Calculations on SnCdPb₂Te₄ (space group R3m) (uniaxial [0001] strain of +1%) with SevenNet-l3i5 (machine-learned potential) yield a lowest zone-center optical phonon frequency (negative if imaginary) of 23.82 cm^-1.
Calculations on HgMgC₄N₄S₄ (space group I4̄) with DFT-PBEsol yield an εs of 5.2.
Calculations on Zr4PdLi (space group P4/mmm) with hybrid DFT (HSE06) yield a formation energy per atom of -0.23 eV atom⁻¹.
Calculations on LuBa₂PO₆ (space group Fm3̄m) (constrained to the Ba₂LuSbO₆ lattice) with r2SCAN0 yield a calculated minimum vertical band gap of 5.617 eV.